Computed values

* SiO2 on Si3N4, Si atom (bonded to 2 O at 1.62 to 1.63 Å, 1 N at 1.73 Å and 1 Si at 2.38 Å; 1.4 Å from the defect's centre; 0.5 Å into the amorphous SiO2 from the interface) at an O vacancy (charge 0; 0.4 Å into the amorphous SiO2 from the interface) in a stack: HSE06 ΔSCF (remark: atoms' shifts narrowly missed their lab check; one small model of the interface; the frozen core made Si's shifts 12% too large in test molecules; includes this model's interface dipole) core-level shift (CLS) of Si 2p from its mean binding energy inside the pristine (defect-free) amorphous Si3N4 0.15 eV
* SiO2/4H-SiC structure (polar faces) after nitridation, Si atom (bonded to 1 H at 1.48 Å and 3 C at 1.87 to 1.90 Å; bonded to the added H; 0.7 Å into the 4H-SiC from the interface at the Si face (0001) of 4H-SiC) at an O vacancy with added 2 H (charge 0; 1.3 Å into the amorphous SiO2 from the interface at the Si face (0001) of 4H-SiC) in a stack: PBEsol ΔSCF on HSE06 geometries (remark: atoms' shifts narrowly missed their lab check; one small model of the interface; the frozen core made Si's shifts 12% too large in test molecules) Si 2p XPS peak shift toward higher binding energy relative to the mean line inside defect-free 4H-SiC -0.23 eV, Si 2p binding energy shift due to initial-state effects, relative to the line averaged over the 4H-SiC interior before the defect is introduced -0.45 eV, Si 2p CLS, final-state part (ref. mean line inside defect-free 4H-SiC) 0.22 eV
* Si3N4/Si(111) interface, Si atom (bonded to 2 N at 1.76 to 1.79 Å and 2 Si at 2.32 to 2.52 Å; 1.1 Å from the defect's centre; 2.4 Å into the amorphous Si3N4 from the interface) at an N vacancy (charge -1; 2.2 Å into the amorphous Si3N4 from the interface) in a stack: HSE06 ΔSCF (remark: atoms' shifts narrowly missed their lab check; one small model of the interface; the frozen core made Si's shifts 12% too large in test molecules; includes this model's interface dipole) Si 2p BE shift (zero at the mean line inside defect-free Si) 1.20 eV
* HfSiO4/Si(001) interface, Si atom (bonded to 3 O at 1.62 to 1.65 Å and 1 Si at 2.39 Å; 1.2 Å from the defect's centre; 6.1 Å into the amorphous HfSiO4 from the interface) at an O vacancy (charge 0; 5.7 Å into the amorphous HfSiO4 from the interface) in a stack: HSE06 ΔSCF (remark: atoms' shifts narrowly missed their lab check; one small model of the interface; the frozen core made Si's shifts 12% too large in test molecules) Si 2p core-level shift (CLS) referenced to the same atom in the defect-free cell -0.57 eV
* SiO2/Si(001) interface, Si atom (bonded to 1 F at 1.58 Å and 3 O at 1.60 to 1.63 Å; bonded to the added F; 1.9 Å into the amorphous SiO2 from the interface) at a regular Si-Si bond with added 2 F (charge 0; 1.1 Å into the amorphous SiO2 from the interface) in a stack: r²SCAN ΔSCF on HSE06 geometries (remark: atoms' shifts narrowly missed their lab check; one small model of the interface; atoms move off their sites; the frozen core made Si's shifts 12% too large in test molecules; includes this model's interface dipole) Si 2p BE shift (zero at the mean line inside defect-free Si) 4.28 eV
* 4H-SiC, Sc_Si-H_i pair, 4H polytype, charge -2, on the Si site with 4 C at 1.88 to 1.89 Å, atom: Si with 4 C at 1.83 to 1.93 Å, 1.8 Å from the defect: r²SCAN ΔSCF (remark: such values missed their lab check; the frozen core may make Si's shifts 10 to 20% too large) Si 2p BE shift referenced to the same crystallographic site in the pristine host -0.97 eV, Si 2p XPS chemical shift vs. the mean of all silicon sites in the defect-free crystal -0.98 eV, Si 2p BE shift due to initial-state effects, relative to the same lattice site in the pristine bulk -0.91 eV, core-hole screening component of the silicon 2p XPS chemical shift vs. the same crystallographic site in the defect-free crystal -0.06 eV
* cubic BAs, Si_B-V_B pair, charge -2, atom: Si with 4 As at 2.26 to 2.30 Å, part of the defect: PBEsol ΔSCF on r²SCAN geometries (remark: such values missed their lab check; one k-point can split like atoms by about 0.3 eV; the frozen core may make Si's shifts 10 to 20% too large) Si 2p core-level shift with respect to Si_B in the +1 charge state -1.35 eV
* Si0.5Ge0.5 biaxially strained to match the underlying Si(001) substrate, Si atom (bonded to 3 Si at 2.35 to 2.42 Å; 2.1 Å from the defect's centre; 2.0 Å into the Si from the interface) at a Si vacancy (charge -2; 3.4 Å into the Si from the interface) in a stack: HSE06 ΔSCF (remark: atoms' shifts narrowly missed their lab check; one small model of the interface; the frozen core made Si's shifts 12% too large in test molecules) Si 2p core-level shift (CLS) referenced to the same atom in the defect-free cell -0.92 eV
* Al2O3 on SiO2 (both amorphous), Si atom (bonded to 4 O at 1.59 to 1.83 Å; 2.3 Å from the defect's centre; 2.2 Å into the amorphous SiO2 from the interface) at an O vacancy (charge +2; 3.1 Å into the amorphous SiO2 from the interface) in a stack: PBEsol ΔSCF on HSE06 geometries (remark: atoms' shifts narrowly missed their lab check; one small model of the interface; atoms move off their sites; the frozen core made Si's shifts 12% too large in test molecules; not converged with the cell's size) core-level shift (CLS) of Si 2p from its mean binding energy inside the pristine (defect-free) amorphous SiO2 1.80 eV, initial-state component of the Si 2p binding-energy shift, referenced to the average peak position inside the pristine a-SiO2 1.95 eV
* monoclinic HfO2(001) on amorphous SiO2, Si atom (bonded to 3 O at 1.60 to 1.66 Å and 1 Si at 2.38 Å; 1.4 Å from the defect's centre; 1.4 Å into the amorphous SiO2 from the interface) at an O vacancy (charge 0; 1.9 Å into the amorphous SiO2 from the interface) in a stack: HSE06 ΔSCF (remark: atoms' shifts narrowly missed their lab check; one small model of the interface; the frozen core made Si's shifts 12% too large in test molecules) Si 2p core-level shift (CLS) referenced to the same atom in the defect-free cell -0.53 eV
* HfO2/SiO2 on Si0.5Ge0.5(001) strained to Si, Si atom (bonded to 4 Si at 2.35 to 2.37 Å; 2.8 Å from the defect's centre; 7.4 Å into the Si0.5Ge0.5 from the Si0.5Ge0.5/SiO2 interface at the channel's upper face) at interstitial H (charge -1; 7.2 Å into the Si0.5Ge0.5 from the Si0.5Ge0.5/SiO2 interface at the channel's upper face) in a stack: PBEsol ΔSCF on HSE06 geometries (remark: atoms' shifts narrowly missed their lab check; one small model of the interface; the alloy is an ordered stand-in; the frozen core made Si's shifts 12% too large in test molecules) Si 2p core-level shift (CLS) referenced to the same atom in the defect-free cell -0.22 eV, initial-state term of ΔEB(Si 2p) relative to the same atom in the defect-free model -0.21 eV, final-state term of ΔEB(Si 2p) relative to the same atom in the defect-free model -0.01 eV
* Si2N2O/Si(001) interface, Si atom (bonded to 4 N at 1.70 to 1.84 Å; 1.9 Å from the defect's centre; 3.6 Å into the amorphous Si2N2O from the other interface) at an N vacancy (charge +1; 4.6 Å into the amorphous Si2N2O from the interface) in a stack: PBEsol ΔSCF on HSE06 geometries (remark: atoms' shifts narrowly missed their lab check; one small model of the interface; the frozen core made Si's shifts 12% too large in test molecules; includes this model's interface dipole) Si 2p BE shift (zero at the mean line inside defect-free Si) 3.04 eV, silicon 2p chemical shift excluding final-state screening, referred to the average photoemission line inside the Si without the defect 1.83 eV, final-state component of the Si 2p CLS (vs. defect-free Si interior average) 1.21 eV
* monoclinic HfO2 (P21/c), In_Hf-Si_Hf pair, charge -1, atom: Si with 4 O at 1.63 to 1.71 Å, part of the defect: PBEsol ΔSCF on r²SCAN geometries (remark: such values missed their lab check; the frozen core may make Si's shifts 10 to 20% too large) Si 2p core-level shift with respect to Si_Hf in the 0 charge state -0.29 eV
* slab of GaN with SiO2-covered polar faces, Si atom (bonded to 3 O at 1.60 to 1.66 Å and 1 N at 1.78 Å; 2.4 Å from the defect's centre; 1.1 Å into the amorphous SiO2 from the interface at the N face (000-1) of GaN) at an O vacancy (charge +2; 1.3 Å into the amorphous SiO2 from the interface at the N face (000-1) of GaN) in a stack: PBEsol ΔSCF on HSE06 geometries (remark: atoms' shifts narrowly missed their lab check; one small model of the interface; includes a wider rearrangement of the stack; the frozen core made Si's shifts 12% too large in test molecules) core-level shift (CLS) of Si 2p from its mean binding energy inside the pristine (defect-free) amorphous SiO2 0.91 eV, initial-state component of the Si 2p binding-energy shift, referenced to the average peak position inside the pristine a-SiO2 1.62 eV, total minus initial-state Si 2p BE shift, both measured from the mean line inside the amorphous SiO2 with the defect absent -0.71 eV
* GaP, point defect Si_P, charge -1, atom: Si with 4 Ga at 2.35 Å, part of the defect: r²SCAN ΔSCF (remark: such values missed their lab check; one k-point can split like atoms by about 0.3 eV; the frozen core may make Si's shifts 10 to 20% too large) Si 2p core-level shift with respect to Si_Ga in the +1 charge state -3.56 eV, initial-state term of ΔEB(Si 2p) (reference: Si on the Ga site, defect charge +1) -3.36 eV, final-state contribution to the Si 2p core-level shift relative to Si on the Ga site in charge state +1 -0.20 eV
* HfO2/Si(001) interface, Si atom (bonded to 1 O at 1.72 Å and 2 Si at 2.40 to 2.42 Å; 2.1 Å from the defect's centre; 0.3 Å into the Si from the interface) at an O vacancy with added 2 H (charge +2; 1.4 Å into the amorphous HfO2 from the interface) in a stack: PBEsol ΔSCF on HSE06 geometries (remark: atoms' shifts narrowly missed their lab check; one small model of the interface; the passivant doesn't stay bonded at the defect; the frozen core made Si's shifts 12% too large in test molecules) Si 2p BE shift (zero at the mean line inside defect-free Si) 1.15 eV, silicon 2p chemical shift excluding final-state screening, referred to the average photoemission line inside the Si without the defect 1.06 eV, final-state component of the Si 2p CLS (vs. defect-free Si interior average) 0.09 eV
* SiO2/Si0.75Ge0.25(110) strained to Si, Si atom (bonded to 4 O at 1.59 to 1.63 Å; bonded to the added O; 4.3 Å into the amorphous SiO2 from the interface) at a Si dangling bond (backed by three O) with added OH (charge 0; 4.5 Å into the amorphous SiO2 from the interface) in a stack: r²SCAN ΔSCF on HSE06 geometries (remark: atoms' shifts narrowly missed their lab check; one small model of the interface; the frozen core made Si's shifts 12% too large in test molecules; includes this model's interface dipole) Si 2p binding energy shift referenced to the average in the interior of defect-free Si0.75Ge0.25 3.48 eV
* Si3N4 on the polar faces of GaN, Si atom (bonded to 3 N at 1.64 to 1.71 Å; 1.9 Å from the defect's centre; 4.5 Å into the amorphous Si3N4 from the interface at the N face (000-1) of GaN) at an N vacancy (charge +3; 5.3 Å into the amorphous Si3N4 from the interface at the N face (000-1) of GaN) in a stack: PBEsol ΔSCF on HSE06 geometries (remark: atoms' shifts narrowly missed their lab check; one small model of the interface; includes a wider rearrangement of the stack; the frozen core made Si's shifts 12% too large in test molecules) Si 2p core-level shift (CLS) referenced to the same atom in the defect-free cell 1.09 eV, initial-state term of ΔEB(Si 2p) relative to the same atom in the defect-free model 1.47 eV, final-state term of ΔEB(Si 2p) relative to the same atom in the defect-free model -0.38 eV
* HfO2/SiO2 gate stack on Si0.75Ge0.25(001) biaxially strained to Si, Si atom (bonded to 1 O at 1.65 Å, 2 Si at 2.32 to 2.35 Å and 1 Sb at 2.63 Å; bonded to the added Sb; 0.6 Å into the Si0.75Ge0.25 from the Si0.75Ge0.25/SiO2 interface at the channel's lower face) at a Si dangling bond (backed by two Ge and one Si) with Sb in place of the Si (charge 0; 0.2 Å into the Si0.75Ge0.25 from the Si0.75Ge0.25/SiO2 interface at the channel's lower face) in a stack: r²SCAN ΔSCF on HSE06 geometries (remark: atoms' shifts narrowly missed their lab check; one small model of the interface; the alloy is an ordered stand-in; the frozen core made Si's shifts 12% too large in test molecules) Si 2p binding energy shift referenced to the average in the interior of defect-free Si0.75Ge0.25 0.92 eV
* rhombohedral perovskite LaAlO3, N_O-Si_Al pair, charge 0, atom: Si with 1 N at 1.79 Å and 5 O at 1.84 to 1.86 Å, part of the defect: PBEsol ΔSCF on r²SCAN geometries (remark: such values missed their lab check; the frozen core may make Si's shifts 10 to 20% too large) Si 2p core-level shift with respect to Si_Al in the +1 charge state -0.55 eV
* HfZrO4 (Pc), Si on Hf's site next to Sr on Hf's site, polar orthorhombic phase, Hf and Zr in alternate (001) planes, charge -2, atom: Si with 4 O at 1.66 to 1.72 Å, part of the defect: HSE06 ΔSCF on r²SCAN geometries (remark: such values missed their lab check; the frozen core may make Si's shifts 10 to 20% too large) Si 2p core-level shift with respect to Si_Hf in the 0 charge state -0.45 eV
* Hf0.5Zr0.5O2/SiO2 gate stack on Si(001), Si atom (bonded to 4 O at 1.60 to 1.70 Å; 2.3 Å from the defect's centre; 2.4 Å into the amorphous SiO2 from the Si/SiO2 interface at the channel's lower face) at interstitial H (charge +1; 2.8 Å into the amorphous SiO2 from the SiO2/Hf0.5Zr0.5O2 interface nearest the channel's lower face) in a stack: r²SCAN ΔSCF on HSE06 geometries (remark: atoms' shifts narrowly missed their lab check; one small model of the interface; the frozen core made Si's shifts 12% too large in test molecules) Si 2p core-level shift (CLS) referenced to the same atom in the defect-free cell 0.95 eV
* Si4O5N2/Si(001) interface, Si atom (bonded to 2 O at 1.62 to 1.66 Å and 1 N at 1.73 Å; 1.4 Å from the defect's centre; 4.9 Å into the amorphous Si4O5N2 from the other interface) at an O vacancy (charge 0; 4.7 Å into the amorphous Si4O5N2 from the interface) in a stack: HSE06 ΔSCF (remark: atoms' shifts narrowly missed their lab check; one small model of the interface; the frozen core made Si's shifts 12% too large in test molecules) Si 2p core-level shift (CLS) referenced to the same atom in the defect-free cell -0.77 eV
* β-Si3N4 (P63/m), point defect Au_Si, charge -3, atom: Si with 4 N at 1.62 to 1.77 Å, 3.5 Å from the defect: PBEsol ΔSCF on r²SCAN geometries (remark: such values missed their lab check; the frozen core may make Si's shifts 10 to 20% too large) binding-energy shift of the Si 2p photoemission peak from its position in the defect-free material -2.09 eV
* ZrO2/SiO2 gate stack on Si(001), Si atom (bonded to 3 O at 1.62 to 1.66 Å and 1 Si at 2.51 Å; 1.2 Å from the defect's centre; 2.5 Å into the amorphous SiO2 from the Si/SiO2 interface at the channel's upper face) at an O vacancy (charge 0; 2.2 Å into the amorphous SiO2 from the Si/SiO2 interface at the channel's upper face) in a stack: HSE06 ΔSCF (remark: atoms' shifts narrowly missed their lab check; one small model of the interface; the frozen core made Si's shifts 12% too large in test molecules) Si 2p core-level shift (CLS) referenced to the same atom in the defect-free cell -0.68 eV
* pseudomorphic Si0.75Ge0.25 on Si(001), Si atom (bonded to 3 Si at 2.35 to 2.50 Å; 2.0 Å from the defect's centre; 7.6 Å into the Si0.75Ge0.25 from the other interface) at a Si vacancy (charge -1; spin moment 1 μB; 7.6 Å into the Si0.75Ge0.25 from the interface) in a stack: r²SCAN ΔSCF on HSE06 geometries (remark: atoms' shifts narrowly missed their lab check; one small model of the interface; the mean of any spin-split line; includes a move of the unpaired electrons, which photoemission may not show; the frozen core made Si's shifts 12% too large in test molecules) Si 2p binding energy shift referenced to the average in the interior of defect-free Si0.75Ge0.25 -0.37 eV
* C-type Y2O3, Hf_Y-Si_Y pair, charge -2, on the Y site with 6 O at 2.25 to 2.33 Å and the Y site with 6 O at 2.28 Å, atom: Si with 2 O at 1.77 to 1.81 Å, part of the defect: PBEsol ΔSCF on r²SCAN geometries (remark: such values missed their lab check; the frozen core may make Si's shifts 10 to 20% too large) Si 2p core-level shift with respect to Si_Y in the +1 charge state -3.70 eV
* Hf0.5Zr0.5O2 on SiO2 (both amorphous), Si atom (bonded to 3 O at 1.63 to 1.68 Å and 1 Si at 2.58 Å; 1.4 Å from the defect's centre; 2.0 Å into the amorphous SiO2 from the interface) at an O vacancy (charge 0; 3.1 Å into the amorphous SiO2 from the interface) in a stack: PBEsol ΔSCF on HSE06 geometries (remark: atoms' shifts narrowly missed their lab check; one small model of the interface; the frozen core made Si's shifts 12% too large in test molecules) Si 2p core-level shift (CLS) referenced to the same atom in the defect-free cell -0.68 eV, initial-state term of ΔEB(Si 2p) relative to the same atom in the defect-free model -0.10 eV, final-state term of ΔEB(Si 2p) relative to the same atom in the defect-free model -0.58 eV
* AlAs, Si_Al-Si_Al pair, charge 0, atom: Si with 4 As at 2.34 to 2.41 Å, part of the defect: PBEsol ΔSCF on r²SCAN geometries (remark: such values missed their lab check; one k-point can split like atoms by about 0.3 eV; the frozen core may make Si's shifts 10 to 20% too large) Si 2p core-level shift with respect to Si_Al in the +1 charge state -0.50 eV
* hexagonal La2O3 (P-3m1), N_O-Si_La pair, charge -2, on the O site with 6 La at 2.73 Å, atom: Si with 2 O at 1.76 Å, 1 N at 1.81 Å and 4 La at 3.20 to 3.25 Å, part of the defect: PBEsol ΔSCF on r²SCAN geometries (remark: such values missed their lab check; the frozen core may make Si's shifts 10 to 20% too large) Si 2p core-level shift with respect to Si_La in the +1 charge state -2.12 eV
* diamond-cubic Ge (Fd-3m), Si on Ge's site next to interstitial Li, at the measured lattice, charge +1, atom: Si with 4 Ge at 2.41 to 2.45 Å and 1 Li at 2.86 Å, part of the defect: PBEsol ΔSCF on r²SCAN geometries (remark: such values missed their lab check; one k-point can split like atoms by about 0.3 eV; the frozen core may make Si's shifts 10 to 20% too large) Si 2p core-level shift with respect to Si_Ge in the 0 charge state 0.27 eV
* bixbyite In2O3, Ga_In-Si_In pair, charge +1, on the In site with 6 O at 2.13 to 2.23 Å, atom: Si with 4 O at 1.67 to 1.70 Å, part of the defect: r²SCAN ΔSCF (remark: such values missed their lab check; the frozen core may make Si's shifts 10 to 20% too large) Si 2p core-level shift with respect to Si_In in the +1 charge state -0.52 eV, initial-state term of ΔEB(Si 2p) (reference: Si on the In site, defect charge +1) -0.82 eV, final-state contribution to the Si 2p core-level shift relative to Si on the In site in charge state +1 0.30 eV